First-principles data

The Cu-B pair (Cu on Mo's site and interstitial B) in Mo in Im-3m (108-site supercell) was studied in PBEsol on rescaled r2SCAN geometries (remark: not checked against measurements; the interaction reaches far, so further shells and periodic images may matter; only an order of magnitude, with no vibrational entropy), where its log10 of the equilibrium association constant K = [XY]/([X][Y]) in dilute solution at 100 °C (pair and free-solute concentrations per host atom) equals 14.5 and its log10 of the equilibrium association constant K = [XY]/([X][Y]) in dilute solution at 400 °C (pair and free-solute concentrations per host atom) equals 8.2.

Within PBEsol on rescaled r2SCAN geometries, the Ti_Nb-O_i pair in Nb in No. 229 (108-site supercell) (remark: not checked against measurements; only an order of magnitude, with no vibrational entropy) is found to have a log10 of the equilibrium association constant K = [XY]/([X][Y]) in dilute solution at 100 °C (pair and free-solute concentrations per host atom) of 7.6 and a log10 of the equilibrium association constant K = [XY]/([X][Y]) in dilute solution at 400 °C (pair and free-solute concentrations per host atom) of 4.4.

The H-S pair (interstitial H and S on Ru's site) in Ru in P63/mmc (96-site supercell) was studied in PBEsol on rescaled r2SCAN geometries (remark: not checked against measurements; only an order of magnitude, with no vibrational entropy), where its log10 of the equilibrium association constant K = [XY]/([X][Y]) in dilute solution at 100 °C (pair and free-solute concentrations per host atom) equals 3.5 and its log10 of the equilibrium association constant K = [XY]/([X][Y]) in dilute solution at 400 °C (pair and free-solute concentrations per host atom) equals 2.2.

Within RPBE on rescaled r2SCAN geometries, the Mo_Al-N_i pair in Al in No. 225 (108-site supercell) (remark: not checked against measurements; the interaction reaches far, so further shells and periodic images may matter; may not be converged with the k-mesh; only an order of magnitude, with no vibrational entropy) is found to have a log10 of the equilibrium association constant K = [XY]/([X][Y]) in dilute solution at 100 °C (pair and free-solute concentrations per host atom) of 2.4 and a log10 of the equilibrium association constant K = [XY]/([X][Y]) in dilute solution at 400 °C (pair and free-solute concentrations per host atom) of 1.8.